Calculated properties

## HfCo2Ag (P4/mmm), cell parameters taken from HfCo2Cu
BEEF-vdW results
net magnetic moment μ: 0.20 μB/atom